{"compound": "rhombohedral Li4Sn", "space_group": "#166", "method": "phonons alone in PBEsol, at 300 K", "mean free path of electrons at 300 K [nm]": 7.9}
{"compound": "tetragonal LiHo4Al3", "space_group": "#139", "method": "phonons alone in PBEsol, at 300 K", "mean free path of electrons at 300 K [nm]": 8.8}
{"compound": "ScPdGa", "space_group": "Pnma", "method": "phonons alone in r²SCAN, at 300 K", "mean free path of electrons at 300 K [nm]": 3.92, "phonon-limited resistivity at 300 K in r2SCAN, with any correction for spin-orbit coupling [μΩ cm]": 40.57}
{"compound": "tetragonal WSi2", "method": "the Boltzmann equation for a metal (on r²SCAN's electron-phonon coupling, with PBEsol's spin-orbit correction)", "mean free path of electrons at 300 K [nm]": 48.3, "phonon-limited resistivity at 300 K [μΩ cm]": 11.38, "resistivity at 300 K of a square wire 8 nm wide in r2SCAN, with any correction for spin-orbit coupling [μΩ cm]": 30.2, "Drude lifetime of the electrons at 300 K in r2SCAN, with any correction for spin-orbit coupling [fs]": 61.4, "ratio of the highest to the lowest resistivity by direction in r2SCAN, with any correction for spin-orbit coupling": 1.48, "phonon-limited resistivity at 300 K along the best direction in r2SCAN, with any correction for spin-orbit coupling [μΩ cm]": 8.92, "experiment": "resistivity = 70 μΩ cm"}
{"compound": "monoclinic Ca5ScO6", "space_group": "#12", "method": "phonons alone in PBEsol, at 300 K", "mean free path of electrons at 300 K [nm]": 11.0}
{"compound": "Y3InN2", "space_group": "P63/mmc", "method": "phonons alone in PBEsol, at 300 K", "mean free path of electrons at 300 K [nm]": 7.5}
{"compound": "tetragonal Y4Al2O", "space_group": "#139", "method": "phonons alone in PBEsol, at 300 K", "mean free path of electrons at 300 K [nm]": 4.2}
{"compound": "trigonal Mo2C", "space_group": "#162", "method": "phonons alone in r²SCAN, at 300 K", "mean free path of electrons at 300 K [nm]": 2.3, "phonon-limited resistivity at 300 K [μΩ cm]": 48.68, "experiment": "Mo2C (hexagonal, P63/mmc): resistivity = 100 μΩ cm"}